Computed values

the dissociation step Si2H6(ad) → 2 SiH3(ad) on Ir(111) initially covered with 3.1 × 10¹⁴ acac per cm² (1.61 nm² cell, acac: acetylacetonate) was studied in RPBE//rev-vdW-DF2 (remark: a bond is so stretched that an adsorbate may be little more than its pieces; the layer rearranges into a higher form than its reference, and a lower one may exist; the layer has a lower arrangement that the search missed; the search may have missed a lower arrangement of the layer; the path may rise further; only an estimate, as no saddle converged), where its reverse barrier referenced to the products adsorbed separately equals 2.80 eV.
Within ωB97M-V//ωB97X-D3(BJ), gaseous Cu(Me-amd)2 (name: bis(N,N'-dimethylacetamidinato)copper) is found to have a N(2p) character of the attached electron's orbital in the anion's rearranged structure of 66 %, a Cu(3d) character of the attached electron's orbital in the anion's rearranged structure of 25 %, a H(1s) character of the attached electron's orbital in the anion's rearranged structure of 7 % and an RMS orbital radius r_rms of the additional electron in the rearranged negative ion of 2.5 Å.
Within r²SCAN with a full core hole, an O atom (neighbours Zn at 1.89 Å (which has 3 O), Zn at 1.94 Å (3 O), Zn at 1.99 Å (4 O), In at 2.23 Å (6 O); 3.45 Å from the defect) at an O vacancy (charge +2; the missing O was bonded to 4 Zn; nearest metals Zn at 2.1 Å, Zn at 2.5 Å, Zn at 2.6 Å, Zn at 2.7 Å and Zn at 3.7 Å) in amorphous In-Zn oxide (In:Zn = 1:5) (1 eV broadening, energy scale calibrated to ZnO's measured peak) (remark: not checked against measurements; a learned potential made the glass; includes a lasting rearrangement of the glass) is found to have an absolute height of the 1st of 3 peaks in the oxygen K-edge absorption spectrum of 0.95 Mb, a σ_abs at O K-edge peak 2 of 3 of 0.96 Mb and an oxygen K-edge X-ray absorption cross section at peak 3 of 3 of 0.55 Mb.
Within DFT-HSE06, a complex of a cadmium atom occupying a gallium lattice site and a missing phosphorus atom in zinc-blende gallium(III) phosphide (in its lowest form at each charge) (remark: not checked against measurements) is found to have a relaxation volume in charge state 0 of -8.9 Å3, a dE_f/dε for biaxial strain in the (001) plane, tension positive, q = 0 of 56 meV/%, a lowest slope of formation energy vs. tensile strain among defect orientations, uniaxial stress along [110], charge 0 of 7 meV/% and a maximum ∂E_form/∂ε over orientations, uniaxial tension along [110] with lateral relaxation, charge state 0 of 47 meV/%.
gaseous NiF(iPr-amd)⁺ (quartet, cation of: (N,N'-diisopropylacetamidinato)fluoronickel) was studied in ωB97M-V//ωB97X-D3(BJ) (remark: the doublet is spin-contaminated, so the true gap may differ much; a ground state's spin is unsure), where its electronic energy of the doublet relative to the quartet equals 0.08 eV.
A complex of a carbon atom occupying an aluminum lattice site and a lanthanum atom occupying an aluminum lattice site in corundum (aluminium oxide) (charge -2, spin 1/2, about C1 symmetry, nucleus: Al with 3 O at 1.80 to 1.88 Å and 1 C at 2.11 Å, 2.11 Å from the atom with the most spin) was studied in PBEsol on HSE06 geometries (remark: the isotropic part lacks core polarization), where its isotropic ²⁷Al HFCC equals 33.2 MHz and its ²⁷Al anisotropic hyperfine constant b (A∥ = a + 2b) equals 3.68 MHz.
Within RPBE//rev-vdW-DF2, the net deposition reaction Ru(CO)5 (g) + 2 Al(C2H5)3 (g) -> RuAl2 (s) + 6 C2H4 (g) + 5 CO (g) + 3 H2 (g) (remark: this method missed its lab check, putting depositions too far uphill) is found to have a reaction energy (electronic) of 5.75 eV, a Gibbs free energy of reaction at 200 °C and 1 bar partial pressure of each gas of -2.18 eV, a Gibbs free energy of reaction at 300 °C and 1 bar partial pressure of each gas of -3.60 eV and a Gibbs free energy of reaction at 400 °C and 1 bar partial pressure of each gas of -5.01 eV.
Within r²SCAN+rVV10, a (100)-cut slab of B1-MgO (Fm-3m) with 7 cationic layers and vacuum on both sides (3×3 cell, bare, doped with 1 Ba for Mg per 79 Å² cell, dopants in the second cation layer) (remark: not checked against measurements; the k-mesh can miss a band edge) is found to have an ionization energy of the surface near the dopants of 5.02 eV, an E_vac − E_VBM at the far surface of 5.19 eV, an electron affinity of the surface near the dopants of 1.37 eV, a χ (surface far from the dopants) of 1.54 eV and a computed VBM–CBM gap (counting any surface states) of 3.65 eV.
A complex of a lithium atom occupying a magnesium lattice site and a nitrogen atom occupying an oxygen lattice site in B1 magnesia (charge +3, Cs symmetry, local vibrational mode: the 2nd highest of 3, an asymmetric O-N-O stretch) was studied in HSE06 at r²SCAN's lattice (remark: its lab check passed, but had no case like this), where its wave number within the harmonic approximation equals 975 cm-1.
A surface Ge atom (bonded to H and 2 Ge, and to Cl of the adsorbate; 1.6 Å below the adsorbate-free surface's top heavy atom) beside reacted Cl2 (split into Cl (on Ge) and Cl (on Si)) on Si0.5Ge0.5(100) surface with OH bound to the Si atom and H to the Ge atom of each dimer, on alternating sides of the row (coverage 0.82 per nm²) was studied in r²SCAN ΔSCF on r²SCAN+rVV10 geometries (remark: one random arrangement of the alloy; a 3p hole stands in for the 3d one; other products may be lower), where its EB(Ge 3d5/2) (adsorbate-free surface E_vac = 0, calibrated to one experimental line) equals 34.21 eV, its binding energy offset of the germanium 3d5/2 photoemission peak from the substrate's own peak equals 0.89 eV, its initial-state term of ΔEB(Ge 3d5/2) relative to the substrate line equals 0.61 eV and its Ge 3d5/2 XPS shift due to final-state effects, measured from the substrate's own peak equals 0.28 eV.
The reaction N(g) → N(surface) on Rh(100) surface carrying 3.5 adsorbed nitrogen atoms per nm², with no termination before adsorption (1.15 nm² cell) was studied in rev-vdW-DF2//r²SCAN+rVV10 (remark: r2SCAN+rVV10 missed its lab check), where its coverage-averaged reaction energy, 0 → this coverage equals -5.75 eV.
Within DFT-HSE06, an O vacancy in amorphous InGaZnO4 (cooled at 270 K/ps) (168-atom sample no. 8) (remark: a learned potential made the glass; not checked against measurements; the RPA puts such levels lower in energy) is found to have an energy of the conduction band minimum relative to the (+2/0) transition level, between each charge state's most favourable site of 0.03 eV.
An O atom (bonded to 1 In and 2 Ga; 2.57 Å from the defect) at an O vacancy (charge +2; the missing O was bonded to 2 Ga and 1 Zn; nearest metals Zn at 2.1 Å, Ga at 2.3 Å, Ga at 2.9 Å, Ga at 3.0 Å and Zn at 3.7 Å) in a-In–Ga–Zn–O with cation ratio In:Ga:Zn = 1:2:1 was studied in LAK on r²SCAN geometries (remark: such values missed their lab check; a learned potential made the glass), where its ¹⁷O C_Q equals 4.84 MHz.
cation-codoped polar orthorhombic HfO2 containing Y (3.12% of cation sites) and P (3.12% of cation sites) (stress-free, one quasi-random Hf30YPO64 cell, single domain, axis 1 the long one and 3 along the polarization as counted from fluorite) was studied in r²SCAN+rVV10 (remark: not checked against measurements), where its piezoelectric tensor element e33 equals -1.22 C/m2, its piezoelectric tensor element e31 equals -1.66 C/m2, its piezoelectric tensor element e32 equals -1.44 C/m2, its piezoelectric tensor element e15 equals -0.20 C/m2 and its piezoelectric tensor element e24 equals 0.63 C/m2.
The reaction Si-H + HCl → Si-Cl + H2 of one molecule with one Si-H bond in a-Si:H supercell of composition H12Si108 (hydrogen atomic fraction 10%) (at one 1.5 Å bond picked as typical, with the attacked Si bonded to H at 1.50, Si at 2.33, Si at 2.35 and Si at 2.48 Å, and the leaving H to 1 Si) was studied in r²SCAN on r²SCAN+rVV10 geometries (remark: the same calculation in r2SCAN+rVV10 missed its lab check on reaction energies; a learned potential made the glass; some cells of the glass have a lower form), where its reaction energy E_rxn (w.r.t. the isolated molecule and bare glass, by-product outgassed, negative if downhill) equals -0.28 eV.
the reaction CCHCHCHCC* → CCHCHCHC* + C* on Pt(111) was studied in rev-vdW-DF2 (remark: this method missed its lab check), where its reaction barrier measured from the adsorbed reactant equals 1.17 eV.
the RuAl(110)/w-AlN(0001)/RuAl(110) heterostructure under short-circuit boundary conditions (8 cation planes thick, CsCl-type RuAl strained to fit the film, abrupt single-domain model, polarized from bottom to top, with one N moved from the film's outermost layer into the electrode at the top interface, one per 83 Å², neutral cell) was studied in LDA on r²SCAN+rVV10 geometries (remark: not checked against measurements; the electrode is strained by up to 6.2%; an electrode reconstructed), where its N transfer energy from the film into the electrode equals 2.51 eV.
Within ωB97X-D3(BJ), the gas-phase reaction Pt(CH2CHCH2)2 + HBr → Pt(CH2CHCH2)Br + CH3CHCH2 is found to have an entropy of activation at 298 K with respect to the free reactants (singlet channel, 1 bar standard state) of -132.8 J/(mol K) and a ΔZPE‡ (singlet, relative to separated reactants) of 1.6 kJ/mol.
Within PBE0-D3(BJ)/SMD//B3LYP-D4 with no outer waters, the aqueous conversion of [Ce(C2O4)(OH)(H2O)5]⁺ (square antiprismatic, singlet, ligand bound by 2 carboxyl O) to [CeO(C2HO4)(H2O)4]⁺ (pentagonal bipyramidal, singlet, ligand bound by 2 carboxyl O, protonated at carboxyl O) (balanced by liquid water; ligand, in any protonation state: oxalate) (remark: not checked against measurements) is found to have a ΔG°(25 °C) of 5.1 kJ/mol.
F on O's site next to a vacancy of O in hexagonal La2O3 (space group P-3m1) (in its lowest form at each charge) was studied in DFT-HSE06 (remark: the spin is unsure; the supercell may bias an open shell's anisotropy; not checked against measurements), where its CTL (-2/-3) referenced to the valence band edge, cell volume changed hydrostatically by -1.5% equals 5.152 eV, its CTL (-2/-3) referenced to the valence band edge, cell volume changed hydrostatically by +1.5% equals 5.058 eV, its (-2/-3) charge transition level above the VBM at -2% biaxial strain in the (001) plane equals 5.228 eV, its (-2/-3) charge transition level above the VBM at +2% biaxial strain in the (001) plane equals 4.857 eV, its CTL (-2/-3) from the valence band edge at -1% strain, [100] uniaxial loading, most favourable orientation equals 5.086 eV and its CTL (-2/-3) from the valence band edge at +1% strain, [100] uniaxial loading, most favourable orientation equals 5.072 eV.
a 4-atom Al cluster on bare rutile TiO2(110) (unreacted with the surface) was studied in r²SCAN+rVV10 (remark: this method missed its lab check; an atom lies within the surface; the lowest form lies wholly beneath the top layer; the two forms lie at unlike depths, so it's no preference of shape; depends on the slab's thickness), where its energy of the heaped or upright form relative to the flat-lying form equals 3.10 eV.
A beryllium atom occupying a scandium lattice site in cubic scandium(III) oxide (space group Ia-3) (on the 24d site with 6 O neighbours at a mean 2.12 Å) was studied in r²SCAN with HSE06 band edges + a polaron self-interaction correction (remark: a charge may not be stable; such peaks were too low in GaN; this method missed its lab check on levels), where its emission peak energy for radiative electron capture in charge state 0 equals 3.16 eV.
Within DFT (LDA), nonpolar orthorhombic Pbcn HfO2 co-doped with 3.12% Sc on the cation sublattice and 1.56% H on the anion sublattice (stress-free, one quasi-random Hf31ScO63H cell) (remark: not checked against measurements) is found to have a computed VBM–CBM gap (counting any defect levels) of 4.67 eV.
fluorine interstitial (F_i) in a-In-Ga-Zn-O with In:Ga:Zn = 4:2:3 (at a site where it rests at charge -1 as a fluoride ion, with F bonded to Zn at 2.05 Å, In at 2.19 Å, In at 2.31 Å, Fermi level at the conduction band minimum, against ½F2) was studied in DFT-r2SCAN (remark: a learned potential made the glass; not checked against measurements; one site in one model; includes a lasting rearrangement of the glass), where its formation energy in charge state -1 equals -3.87 eV.
Within ωB97M-V with measured sublimation enthalpies and rev-vdW-DF2's formation energy of the solid, the reaction 1/2 [CoCl2]2(g) + 5/2 SiH4(g) → CoSi2(s) + 1/2 SiCl4(g) + 5 H2(g) (remark: this method missed its lab check) is found to have an enthalpy change of the reaction at 298 K of -3.58 eV.
Within r²SCAN+rVV10, the reaction N-H* + SiH3(NiPr2) → N-SiH3* + HNiPr2 (first ligand exchange) on 2×1-reconstructed silicon (100) surface with each dimer capped by one NH2 and one H, every NH2 at the same end along the row (1.18 nm² cell) is found to have a ΔZPE‡ relative to the adsorbed pre-reaction complex of 0.02 eV, a ΔZPE‡ relative to the separated reactants of 0.05 eV, a ZPE contribution to the adsorption energy of the intact reactant of 0.03 eV and a vibrational zero-point energy of the separated products relative to the separated reactants of 0.03 eV.
Within PBE0-D3(BJ)/SMD//B3LYP-D4 with no outer waters, the aqueous conversion of [Sn(C2H9N2)(OH)(H2O)3]²⁺ (roughly square pyramidal, singlet, ligand bound by 1 amine N, protonated at amine N) to [Sn(C2H9N2)(OH)(H2O)2]²⁺ (seesaw, singlet, ligand bound by 1 amine N, protonated at amine N) (balanced by liquid water; ligand, in any protonation state: ethylenediamine) (remark: not checked against measurements) is found to have a ΔG°(25 °C) of -8.8 kJ/mol.
Within r²SCAN ΔSCF on r²SCAN+rVV10 geometries, a Hf atom (in a molecule with no bond to the surface; bonded to 4 O) of intact adsorbed Hf(OtBu)4 on β-Si3N4(0001) with 6.0 NH2 and 6.0 NH per nm² (coverage 0.67 per nm²) (remark: its lab check passed, but had no case like this; its calibration, in a metal, may not carry over; less sure for a transition metal in a compound) is found to have an EB(Hf 4f7/2) (adsorbate-free surface E_vac = 0, calibrated to one experimental line) of 20.72 eV.
the aqueous conversion of [AsO2(C2O4)(OH)]²⁻ (distorted tetrahedral, singlet, ligand bound by 1 carboxyl O) to [As(C2O4)(OH)5]²⁻ (octahedral, singlet, ligand bound by 1 carboxyl O) (balanced by liquid water; ligand, in any protonation state: oxalate) was studied in PBE0-D3(BJ)/SMD//B3LYP-D4 with no outer waters (remark: not checked against measurements), where its ΔG°(25 °C) equals 25.8 kJ/mol.
thermal ALD of tungsten films on W(110) from WO2Cl2, with NH3 as the second reactant (doses: 10 Pa for 2 s then 100 Pa for 10 s, with 5 s purges) was studied in a mean-field microkinetic model on optB88-vdW//rev-vdW-DF2 (worse than guessing on published processes) (remark: this model missed its lab check; saturation is unsure, as dense layers rebuild the surface; no growth of W; that may be false, as this functional puts deposition too far uphill), where its net GPC (W, 300 °C) equals 0.00 atoms/nm².
Within harmonic transition-state theory on r²SCAN+rVV10//rev-vdW-DF2, CH3CH2OH* → CH3CH2O* + H* on Ru(0001) precovered with 1.3 hfac nm⁻² (1.59 nm² cell, hfac: hexafluoroacetylacetonate) (remark: the same calculation in rev-vdW-DF2 missed its lab check on clean surfaces' barriers; the barrier may be too high, as the path starts above the reactants' lowest state) is found to have a log10 kf(200 °C) in s⁻¹ of 2.6, a log10 kf(300 °C) in s⁻¹ of 4.5, a log10 kf(400 °C) in s⁻¹ of 5.8 and a common logarithm of the rate constant of the back reaction in s⁻¹ per site, at 300 °C and unit coverages of -1.1.
Within PBEsol ΔSCF on r²SCAN+rVV10 geometries, an N atom (in C9H17N2Zr; bonded to 2 C and Zr; one of 2 alike) of the adsorbed product of the step Ge-H* + ZrCp(NMe2)3 → Ge-Zr(C5H5)(NMe2)2* + HNMe2 on Ge(100)-(2×1), with one H on each dimer atom (coverage 0.78 per nm²) (remark: not checked against measurements; the product may have lower forms) is found to have a core-electron binding-energy shift, N 1s, relative to N bonded to 2 C and Zr in ZrCp(NMe2)3 gas, averaged over 3 such sites of -0.13 eV.